The (100) surface of InMnF3 (Ama2) (8.1 Å film) was studied in HISS (remark: not the ground state), where its net spin moment equals 1.00 μB/atom.
Pb substituting for Pd (next to 10 Pd and 4 Te) in Pd13Te3 (Fd-3m) (1 in 26) was studied in optB88-vdW, where its density of states within about 0.4 eV of the Fermi energy equals 0.645 states/eV per atom.
The neutral F interstitial (F_i) in Cs2MgCdP2 (P-4m2) (24-atom cell) was studied in r2SCAN+D3(BJ), where its calculated maximum gap around the Fermi energy equals 1.441 eV and its calculated energy gap between occupied and unoccupied states equals 0.000 eV.
Within vdW-DF-cx, LaHfNbN3(100) (P21/m) (16.7 Å film) (remark: doubtful: it includes the strain energy of another functional's geometry) is found to have a surface energy σ of 2.50 J/m^2.
Within r2SCAN meta-GGA, a two-dimensional (2D) nanosheet of ordered GaSe0.5S0.5 is found to have a calculated maximum gap around the Fermi energy of 2.490 eV and a calculated energy gap between occupied and unoccupied states of 2.490 eV.
RuCoNi (I4mm) was studied in PBEsol+DMFT, where its largest long-lived d-shell local moment in the paramagnetic state equals 0.619 Bohr magnetons, its largest equal-time local magnetic moment of any d shell equals 1.596 Bohr magnetons and its mass enhancement factor equals 1.785.
Within HSE06 hybrid DFT, neutral interstitial Ir (Ir_i) in Ca3Ir2Si4 (C2/m) (27-atom cell) is found to have a density of states within about 0.4 eV of the Fermi energy of 0.283 states/eV per atom.
Rh substituting for Ga in TlSe-type InGaTe2 (I4/mcm) (1 in 8) was studied in WC (remark: doubtful: it includes the strain energy of another functional's geometry), where its substitution energy E_sub equals 1.80 eV.
Within DFT-LDA, a neutral vacancy on the Hf sublattice (V_Hf) (7-fold site) in Hf2Te3 (R-3) (30-atom cell, Te-rich) (remark: doubtful: it includes the strain energy of another functional's geometry) is found to have a defect formation energy of -0.30 eV.
A two-dimensional (2D) nanosheet of Te2Se (P63mc) (1 layer) was studied in DFT-LDA, where its hole effective mass m_h* harmonically averaged over directions equals 0.727 m_e.
Within r2SCAN meta-GGA, the (111) surface of Sc2Ni6B (Fm-3m) (17.3 Å film) is found to have a surface energy σ of 1.75 J/m^2.
Within SevenNet-0 (machine-learned potential), Cs2Ru4As3P (Amm2) is found to have an enthalpy of formation of -0.47 eV per atom.
Within HISS, Y6GaAs2 (P-62m) is found to have a calculated band gap of 0.00 eV.
A Sc dopant on an Al site (Sc_Al) in β1-Cu3Al (Fm-3m) (1 in 8) was studied in DFT (PBEsol), where its density of states within about 0.4 eV of the Fermi energy equals 0.297 states/eV per atom.
Within HSE06 hybrid DFT, the (10-10) surface of Mn2ZnC (P63/mmc) (4.9 Å film) (remark: doubtful: it includes the strain energy of another functional's geometry) is found to have a surface energy σ of 1.43 J/m^2.
Within r2SCAN+SOC, a neutral vacancy on the N sublattice (V_N) in Ti2PdN (R-3m) (28-atom cell, from the pure elements) (remark: doubtful: it includes the strain energy of another functional's geometry) is found to have a defect formation energy of 4.54 eV.
Within r2SCAN meta-GGA, a Sb dopant on a P site (Sb_P) in GaAl5PAs5 (Pmm2) (1 in 4) is found to have a substitution energy E_sub of 0.96 eV.
A Ge dopant on a Sn site (Ge_Sn) in PtNi5Sn2 (I4/mmm) (1 in 8) was studied in r2SCAN meta-GGA, where its density of states within about 0.4 eV of the Fermi energy equals 0.676 states/eV per atom.
Within DFT (PBEsol), a (010)-oriented slab of AuAsTe (about 8 Å thick (on the ordered crystal's own axes), with P for the outermost As) is found to have a mean nearest-neighbour distance of 2.490 angstrom, a height difference Δz between the highest and lowest atoms of 7.098 angstrom and a minimum distance d_min from a substitution site to any atom in the rest of the slab of 2.341 angstrom.
BaRhPtIn2(100) (P4/nmm) (7.0 Å film) was studied in r2SCAN meta-GGA, where its workfunction equals 3.59 eV.
Within LDA+U, SrTiO3(100) (P21/m) (5.4 Å film) (remark: doubtful: it includes the strain energy of another functional's geometry) is found to have a surface energy σ of 0.89 J/m^2.
A neutral vacancy on the Te sublattice (V_Te) (site 3 of 3) in a sheet of Bi2Te3 (30-atom cell, Bi-rich) was studied in PET-OMat-S (machine-learned potential), where its defect formation energy equals 1.05 eV.
A (010)-oriented slab of NiYb (about 10 Å thick, with Ag for the outermost Ni) was studied in DFT (PBEsol), where its calculated band gap equals 0.00 eV.
Within r2SCAN+D3(BJ)-ATM, a Se dopant on a Br site (Se_Br) in Fr2LaAgBr6 (Fm-3m) (1 in 18) is found to have a net spin magnetisation per cell of 1 Bohr magnetons and a largest single-site spin moment (m_max) of 0.318 Bohr magnetons.